With r²SCAN+U, we obtain for MnOF in P4₁2₁2, no. 92 a magnetic ordering (Curie) temperature of 132 K, a mean-field transition temperature TMF of 182 K, a paramagnetic Curie–Weiss temperature of 182 K, a spin-wave bandwidth of 36 meV, a quadratic spin-wave dispersion coefficient of 43 meV Å² and a micromagnetic exchange stiffness of 2.1 pJ/m.